Computed values

## tetragonal TiZrSr₂O₆ [P4/mmm]
PBEsol results
conduction-band effective mass: 0.61 m_e

## cubic Zn₃Zr [Pm3̄m]
PBEsol results
V/N: 16.1 Å3/atom

## NaCl-type NaBr
MACE-MPA-0 (machine-learned potential) results
bulk elastic modulus: 19 GPa
lab value: bulk modulus = 20.3 GPa (piston volume)

## cubic diamond (C), at 8 GPa
GFN1-xTB (tight binding) results
G_Hill: 519.6 GPa
modulus of elasticity (Hill average): 1191 GPa
elastic tensor component C11: 1105 GPa
elastic tensor component C12: 287.8 GPa
elastic tensor component C44: 610.0 GPa
lab value: C (diamond, Fd-3m) at ambient pressure: shear modulus = 535.7 GPa (298 K, isotropic average), Young's modulus = 1000 GPa (298 K), C11 = 1070 GPa (single crystal), C12 = 125 GPa (300 K), C44 = 576 GPa (300 K)

## CoNi3Ge2Si2 [Pm], +2.25% shear strain between [001] and [010]
PET-MAD-S 1.6 (machine-learned potential) results
strain energy: 1.896 meV per atom
shearing stress (τ): 2.128 GPa

## trigonal Mg₄GeSiO₈ [P3m1]
SevenNet-0 (machine-learned potential) results
V/N: 11.1 Å3/atom

## trigonal Al₂AsP [P3m1], biaxial ε_∥ = -1.5%, (101̄0) plane
PBE results
static relative permittivity: 10.9

## tetragonal NbTiBa₂O₆ [P4/mmm]
PBE results
electronic density of states near the Fermi level (within about 0.2 eV): 0.216 states/eV per atom

## hexagonal Gd₂O₃, uniaxial [11̄00] strain of -4.5%, laterally clamped
PBEsol results
mean nearest-neighbor separation: 2.245 Å
shortest Gd–neighbor distance in the first coordination shell: 2.188 Å
longest Gd bond length in the first coordination shell: 2.564 Å

## tetragonal Pb₄As [I4/mmm]
PBEsol results
V/N: 28.0 Å3/atom

## tetragonal Ti₂TaBa₃O₉ [P4/mmm], at 3 GPa
PBEsol results
V/N: 12.7 Å3/atom

## rhombohedral Sn₂Au₃Ni₃ [R3̄m], under biaxial strain of +3% in the (101̄0) plane, other dimensions fixed
r²SCAN+rVV10 results
electronic density of states near the Fermi level (within about 0.2 eV): 0.477 states/eV per atom

## orthorhombic Pb₂Pd₃Co₅Ge₂ [Pmm2], at 4.5 GPa
r2SCAN results
calculated band gap: 0.00 eV

## tetragonal Ti₂BiKO₆ [P4/mmm]
PBE results
remark: without LO-TO splitting
highest-frequency Γ mode without LO–TO splitting: 712 cm^-1

## orthorhombic HgCd₄S₅ [Imm2]
WC results
calculated direct gap E_g,dir: 0.622 eV

## rhombohedral MoTaCSi [R3m]
PBEsol results
V/N: 13.3 Å3/atom

## hexagonal La₂Be₃Sb₄ [P6̄m2]
PET-MAD-S 1.6 (machine-learned potential) results
elastic tensor component C44: 15.49 GPa

## PbFCl-type BiOBr
LDA results
conduction-band effective mass: 0.40 m_e

## monoclinic Mg₄SeTe₃ [Cm], biaxial ε_∥ = -1.5%, (001) plane
B3LYP results
calculated band gap: 3.29 eV

## tetragonal Ga₂Sc₃N₅ [I4/mmm], in the unit cell of Sc₃In₂N₅
PBE results
mean nearest-neighbor separation: 2.258 Å
mean distance between the gallium site and the 6 closest atoms: 2.289 Å

## trigonal In₃AsSb₂ [P3m1]
r2SCAN results
remark: doubtful
electronic density of states near the Fermi level (within about 0.2 eV): 0.019 states/eV per atom

## tetragonal Zr₂SrBaO₆ [P4/mmm]
PBE results
ΔE_f: -3.28 eV/atom

## hexagonal TaSi₂
PET-OMAD-S (machine-learned potential) results
ΔE_f: -0.58 eV/atom
lab value: formation enthalpy = -119.2 kJ/mol (hexagonal)

## cubic InLiCs₂Cl₆ [Fm3̄m]
PBEsol results
density ρ: 3.733 g cm⁻³
mean nearest-neighbor separation: 2.748 Å
lattice constant a: 10.22 Å
mean distance between the indium site and the 6 closest atoms: 2.524 Å

## cubic CoCrRuSi [F4̄3m]
PBEsol results
V/N: 11.8 Å3/atom

## orthorhombic Pt₄GeSi₃ [Cmc2₁], biaxial ε_∥ = +0.5%, (001) plane
PBE results
electronic density of states near the Fermi level (within about 0.4 eV): 0.272 states/eV per atom
strain energy: 0.610 meV per atom
mean in-plane normal stress in the tension-positive convention: 1.230 GPa

## hexagonal Hf₃Ge₃N₈ [P6̄]
PET-OMAD-S+D3(BJ) (machine-learned potential) results
min. optical phonon freq. at Γ (imag. as negative): 49.59 cm^-1

## monoclinic CuAgS₂ [P2₁/c], biaxial ε_∥ = -0.75%, (001) plane
PBE results
lattice constant a: 5.556 Å
cell parameter along the b axis: 4.698 Å
lattice parameter c: 6.131 Å
density ρ: 4.992 g cm⁻³
mean nearest-neighbor separation: 2.317 Å
shortest S–neighbor distance in the first coordination shell: 2.273 Å

## trigonal MoTiCrN₃ [P3m1]
MACE-MPA-0 (machine-learned potential) results
remark: without LO-TO splitting
highest-frequency Γ mode without LO–TO splitting: 472 cm^-1

## PtS [P42/mmc]
PBEsol results
remark: without LO-TO splitting
highest-frequency Γ mode without LO–TO splitting: 475 cm^-1

## HfZr2N3 [P-3m1]
MACE-MPA-0 (machine-learned potential) results
remark: without LO-TO splitting
highest-frequency Γ mode without LO–TO splitting: 480 cm^-1

## In2Ga2As3Bi [P3m1]
PBEsol results
ΔE_f: -0.09 eV/atom